Simulation summary

Crystal; Symmetry; System; Functional; Static dielectric constant
SrNbNO2; P4mm; [100]–[001] shear strain: +4.5%; DFT (PBEsol); 32.0
KRbMg2Sb2; P4mm; -; r²SCAN+D3(BJ); 10.6